DFT results

With HSE, we obtain for AgCNS (space group Pnnm) a calculated lowest direct bandgap of 3.415 eV.
Calculations on Ga₃AlN₃P (space group R3m) (+2% (0001) biaxial strain, out-of-plane dimension fixed) with M05 yield a calculated lowest direct bandgap of 1.741 eV.
With GAM, we obtain for Sr₄SeTe₃ (space group Cmmm) a calculated lowest direct bandgap of 1.921 eV.
With r2SCANh, we obtain for AuAsO₄ (space group C2/c) a calculated lowest direct bandgap of 3.291 eV.
Calculations on CsLiCu₂Br₄ (space group I222) with DD-RSH-CAM (remark: doubtful: the differences between the cells may be largely numerical noise or rounding) yield a calculated lowest direct bandgap of 6.505 eV.
When BaO (NaCl type, Fm-3m) is measured, the smallest direct gap is 3.98 eV (single crystal, 2 K, direct gap at X point). Calculations on BaO (space group P6₃mc) with CAM-B3LYP yield a calculated lowest direct bandgap of 6.701 eV.
Calculations on K2ThPbSeS3 (space group Pm) with r²SCAN yield a calculated lowest direct bandgap of 2.420 eV.
Calculations on InAl₃N₄ (space group R3m) (+2.4% isotropic strain within the (0001) plane) with DD-r2SCANH yield a calculated lowest direct bandgap of 3.068 eV.
Calculations on KAgF6 (space group R-3m) (at 4.5 GPa) with DD-RSH-CAM yield a calculated lowest direct bandgap of 5.917 eV.
Calculations on CsLuSe2 (space group P-3m1) with vdW-DF2 yield a calculated lowest direct bandgap of 1.834 eV.
With GGA-PBEsol, we obtain for YAl₂N₃ (space group Cmc2₁) a calculated lowest direct bandgap of 2.368 eV.
Measurements on unstrained Al2S3 (α, P61) find a band gap of 4.1 eV (300 K). With r2SCAN+D3(BJ), we obtain for Al₂S₃ (space group P3m1) (at the lattice parameters of Al₂Se₃) a calculated lowest direct bandgap of 2.755 eV.